Calculated properties

r²SCAN gives Zn2TeO5 (space group C2/c) a mean on-site interatomic force constant (IFC) for Zn of 144 N/m, a mean on-site interatomic force constant (IFC) for Te of 715 N/m and a mean on-site interatomic force constant (IFC) for O of 231 N/m.
r2SCAN and r2SCAN+rVV10 gives β-ThCl4 a high-frequency dielectric constant ε_∞ of 3.63, an ionic contribution to the dielectric constant of 5.91, a refraction index of 1.91, a birefringence δ of 0.088, a below-gap reflectance of 0.097 and an electronic contribution to the polarizability of 15.1 Å³ per formula unit.
r²SCAN gives SrSiP2 (space group I-42d) an ordinary refractive index of 2.987 and an index of refraction for c-polarized light of 2.770.
r2SCAN+SOC gives negative charge carriers (e⁻) in delta-SrSiO3 a Seebeck coefficient α for a doping density of 1e+18/cm³ at 900 K of -544 μV K⁻¹, a Seebeck coefficient α for a doping density of 1e+19/cm³ at 900 K of -347 μV K⁻¹ and a Seebeck coefficient α for a doping density of 1e+20/cm³ at 900 K of -163 μV K⁻¹.
r2SCAN+U and HSE06 predicts that GdNi(SO4)(OH)3 (space group Pnma) has a static dielectric constant ε_0 of 8.1.
r²SCAN predicts that Mg3MnH7 (space group P63/mmc) has a ΔE_f of -0.28 eV per atom.
HSE06+SOC predicts that hole carriers in beta-CuI (space group P6_3mc) has a Seebeck coefficient α for a doping density of 1e+18/cm³ at room temperature of 459 μV K⁻¹, a Seebeck coefficient α for a doping density of 1e+19/cm³ at room temperature of 271 μV K⁻¹, a Seebeck coefficient α for a doping density of 1e+20/cm³ at room temperature of 127 μV K⁻¹ and a Seebeck coefficient α for a doping density of 1e+21/cm³ at room temperature of 35 μV K⁻¹.
r2SCAN+U predicts that MnInCr2O6 (space group P1) (at 300 K) has a grain-interior phonon thermal conductivity parallel to a at 100 nm grain size of 5.9 W/m-K, a κ_L ∥ b (within one 100 nm grain) of 5.7 W/m-K and a lattice thermal conductivity along the c axis within a single 100 nm grain of 5.9 W/m-K.